Computed values

We ran r²SCAN+rVV10 on Pb-substituted Pbca Hf0.5Zr0.5O2 (antipolar orthorhombic), Pb/(all cations) = 6.25%, compensating O vacancy site fraction = 3.12% (stress-free, one quasi-random Hf15Zr15Pb2O62 cell) and found that its effective coordination number of lead is 5.5, its average bond length l_av of Pb is 2.431 Å, its effective coordination number of hafnium is 6.6, its average bond length l_av of Hf is 2.125 Å, its effective coordination number of zirconium is 6.6 and its average bond length l_av of Zr is 2.146 Å.
When rutile TiO2 with 1 Pb for Ti and 2 F for O in 8 formula units (lowest arrangement found, stress-free, space group Imm2) is calculated with r²SCAN+rVV10 (remark: not checked against measurements), the Pb effective coordination number is 5.5, the largest deviation of Pb from its ideal lattice site is 0.46 Å, the largest deviation of O from its ideal lattice site is 0.50 Å and the largest deviation of F from its ideal lattice site is 0.34 Å.
We ran r²SCAN+rVV10 on Hf0.5Zr0.5O2 in the tetragonal P42/nmc structure with Pb replacing 9.38% of the cations, charge-balanced by vacancies on 4.69% of the O sites (stress-free, one quasi-random Zr15Hf14Pb3O61 cell) (remark: the tetragonal cell is distorted, and is tetragonal only on average) and found that its effective coordination number of lead is 6.0, its average bond length l_av of Pb is 2.471 Å, its effective coordination number of hafnium is 6.4, its average bond length l_av of Hf is 2.119 Å, its effective coordination number of zirconium is 6.7 and its average bond length l_av of Zr is 2.153 Å.
When Hf0.5Zr0.5O2 in the tetragonal P42/nmc structure with Pb replacing 3.12% of the cations, charge-balanced by vacancies on 1.56% of the O sites (stress-free, one quasi-random Zr16Hf15PbO63 cell) is calculated with r²SCAN+rVV10, the effective coordination number of lead is 5.7, the average bond length l_av of Pb is 2.396 Å, the effective coordination number of hafnium is 6.4, the average bond length l_av of Hf is 2.130 Å, the effective coordination number of zirconium is 6.5 and the average bond length l_av of Zr is 2.149 Å.